DFT results

We ran DFT (LDA) on tetragonal BaCa₃Se₄ in P4/mmm and found that its formation energy is -2.01 eV/atom.

We ran hybrid DFT (HSE06) on Si2GeC in Cm and found that its formation energy is 0.32 eV/atom.

We ran DFT (r2SCAN) on orthorhombic Y₂Au₂Ga in Cmmm and found that its formation energy is -0.83 eV/atom.

We ran hybrid DFT (HSE06) on hexagonal YRu₆P₄ in P6̄m2 (remark: doubtful: it includes the strain energy of another functional's geometry) and found that its formation energy is -0.97 eV/atom.

When tetragonal Ba₂LaNbO₆ in I4/m is calculated with WC (remark: doubtful: it includes the strain energy of another functional's geometry), the formation energy is -3.07 eV/atom.

We ran PET-OMAD-S+D3(BJ) (machine-learned potential) on trigonal W₂Mo₂S₇Se in P3m1 and found that its formation energy is -1.01 eV/atom.

When Y3AlN in Pm-3m is calculated with DFT (PBEsol), the formation energy is -1.02 eV/atom.

When orthorhombic CdPb₃TeSSe₂ in Amm2 is calculated with SevenNet-0 (machine-learned potential), the formation energy is -0.48 eV/atom.